silver gold germanide Ag₈Au₄Ge (Pm) by r²SCAN => ħω_p 5.94 eV, r.m.s. Fermi speed 9.60 ×10⁵ m/s, product of resistivity and mean free path 14.0 ×10⁻¹⁶ Ω m², lowest Drude plasma frequency 4.94 eV, largest principal plasma frequency 6.94 eV, product of bulk resistivity and mean free path (ρ_0λ) along the optimal axis 9.96 ×10⁻¹⁶ Ω m²
intermetallic DyGa₂ (P6/mmm) by r²SCAN => ħω_p 4.90 eV, r.m.s. Fermi speed 7.25 ×10⁵ m/s, product of resistivity and mean free path 15.3 ×10⁻¹⁶ Ω m², lowest Drude plasma frequency 4.31 eV, largest principal plasma frequency 5.17 eV, product of bulk resistivity and mean free path (ρ_0λ) along the optimal axis 14.2 ×10⁻¹⁶ Ω m²
intermetallic Mg₂RhPd₉ (P4/mmm) by r²SCAN => ħω_p 3.34 eV, r.m.s. Fermi speed 2.46 ×10⁵ m/s, product of resistivity and mean free path 13.5 ×10⁻¹⁶ Ω m², lowest Drude plasma frequency 2.00 eV, largest principal plasma frequency 3.84 eV, product of bulk resistivity and mean free path (ρ_0λ) along the optimal axis 10.7 ×10⁻¹⁶ Ω m²
intermetallic HfV₂Al₄ (I4/mmm) by r²SCAN => ħω_p 1.95 eV, r.m.s. Fermi speed 3.16 ×10⁵ m/s, product of resistivity and mean free path 43.7 ×10⁻¹⁶ Ω m², lowest Drude plasma frequency 1.42 eV, largest principal plasma frequency 2.16 eV, product of bulk resistivity and mean free path (ρ_0λ) along the optimal axis 34.9 ×10⁻¹⁶ Ω m²
scandium ruthenium silicide Sc₂Ru₃Si₄ (C2/c) by r²SCAN => ħω_p 1.07 eV, r.m.s. Fermi speed 1.22 ×10⁵ m/s, product of resistivity and mean free path 57.2 ×10⁻¹⁶ Ω m², lowest Drude plasma frequency 1.00 eV, largest principal plasma frequency 1.13 eV, product of bulk resistivity and mean free path (ρ_0λ) along the optimal axis 53.7 ×10⁻¹⁶ Ω m²
Nb2Ge (I4/mmm) by r²SCAN => ħω_p 4.31 eV, r.m.s. Fermi speed 5.00 ×10⁵ m/s, product of resistivity and mean free path 14.3 ×10⁻¹⁶ Ω m², lowest Drude plasma frequency 3.42 eV, largest principal plasma frequency 4.68 eV, product of bulk resistivity and mean free path (ρ_0λ) along the optimal axis 12.7 ×10⁻¹⁶ Ω m²
intermetallic Sc₅HfZn₄ (P4/mmm) by r²SCAN => ħω_p 3.29 eV, r.m.s. Fermi speed 3.18 ×10⁵ m/s, product of resistivity and mean free path 15.7 ×10⁻¹⁶ Ω m², lowest Drude plasma frequency 1.96 eV, largest principal plasma frequency 3.78 eV, product of bulk resistivity and mean free path (ρ_0λ) along the optimal axis 12.2 ×10⁻¹⁶ Ω m²
intermetallic La₂Ni₁₅Cu₂ (R3̄m) by r²SCAN => ħω_p 2.69 eV, r.m.s. Fermi speed 1.85 ×10⁵ m/s, product of resistivity and mean free path 17.9 ×10⁻¹⁶ Ω m², transport spin polarization P_t 55 %
intermetallic WNi₂RhPt₂ (Pmc2₁) by r²SCAN => ħω_p 2.97 eV, r.m.s. Fermi speed 2.33 ×10⁵ m/s, product of resistivity and mean free path 15.0 ×10⁻¹⁶ Ω m², lowest Drude plasma frequency 2.63 eV, largest principal plasma frequency 3.53 eV, product of bulk resistivity and mean free path (ρ_0λ) along the optimal axis 12.1 ×10⁻¹⁶ Ω m²
intermetallic Au₆Al₂Sn (C2/m) by r²SCAN => ħω_p 6.35 eV, r.m.s. Fermi speed 9.93 ×10⁵ m/s, product of resistivity and mean free path 12.7 ×10⁻¹⁶ Ω m², lowest Drude plasma frequency 5.01 eV, largest principal plasma frequency 7.03 eV, product of bulk resistivity and mean free path (ρ_0λ) along the optimal axis 10.7 ×10⁻¹⁶ Ω m²
intermetallic Ba₂PdIn₇ (P4̄m2) by r²SCAN => ħω_p 4.06 eV, r.m.s. Fermi speed 6.51 ×10⁵ m/s, product of resistivity and mean free path 21.4 ×10⁻¹⁶ Ω m², lowest Drude plasma frequency 3.06 eV, largest principal plasma frequency 4.47 eV, product of bulk resistivity and mean free path (ρ_0λ) along the optimal axis 17.5 ×10⁻¹⁶ Ω m²
V3(P2O7)2 (P21/c) by r²SCAN+U => ħω_p 0.22 eV, r.m.s. Fermi speed 0.19 ×10⁵ m/s, product of resistivity and mean free path 216 ×10⁻¹⁶ Ω m², lowest Drude plasma frequency 0.07 eV, largest principal plasma frequency 0.33 eV, product of bulk resistivity and mean free path (ρ_0λ) along the optimal axis 103 ×10⁻¹⁶ Ω m²